| crystal | space group | system | theory | remark | result |
|---|---|---|---|---|---|
| Zr3Au3Cu2 | P-62m, #189 | - | HSE06 | - | computed bandgap energy 0.00 eV |
| V2GeO6(100) surface | C2/m, #12 | d_slab = 13.8 Å | GGA-PBEsol | - | work function φ 5.83 eV |
| IrCo7 | Fm-3m, #225 | - | r²SCAN | - | electronic density of states near the Fermi level (within about 0.4 eV) 0.761 states/eV per atom; spin polarization P close to the Fermi level -64.34 %; maximum local spin moment 1.996 μ_B |
| Pt8Te(001) surface | I4/mmm, #139 | d_slab = 7.9 Å | r2SCAN+SOC | doubtful: it includes the strain energy of another functional's geometry | E_surf 1.58 J m-2 |
| WMo3P6SbAs | Cm | - | LDA | - | electronic density of states near the Fermi level (within about 0.4 eV) 0.227 states/eV per atom |
| Bi2TeSe3Cl8 | P1, #1 | - | r2SCAN+D3(BJ) | - | enthalpy of formation -0.79 eV atom⁻¹ |
| ordered Hf0.25Ti0.75O2 | Cm, #8 | neutral Hf-on-Ti antisite defect (site 3 of 3), 36-site supercell | r²SCAN | - | average displacement of first-nearest-neighbor atoms away from the defect site 0.076 angstrom; greatest distance moved by any host atom 0.107 angstrom |
| Ti2Mo6Al(110) surface | C2/m, #12 | d_slab = 8.3 Å | v2-sregTM | - | work function φ 4.13 eV |
| PdCu(10-10) surface | R-3m, #166 | d_slab = 9.3 Å | HSE06 | - | electronic density of states near the Fermi level (within about 0.2 eV) 0.330 states/eV per atom |
| Hf3TaNb3C7 | Cm, #8 | neutral C-site vacancy (site 5 of 7), 42-site supercell | HSE06 | - | electronic density of states near the Fermi level (within about 0.4 eV) 0.217 states/eV per atom |
| ordered MoS1.25Se0.5Te0.25 | - | neutral Mo-site vacancy (next to 5 S and 1 Te) in a sheet, 36-site supercell | r2SCAN+rVV10 | doubtful: the moment doesn't fit the electron count, so bands are partly filled on this k-mesh | net spin magnetisation per cell 1.508 μ_B; maximum local spin moment 0.300 μ_B |
| rutile vanadium dioxide(110) surface | - | d_slab = 9.6 Å | r2SCAN+D3(BJ)-ATM | - | E_surf 0.74 J m-2 |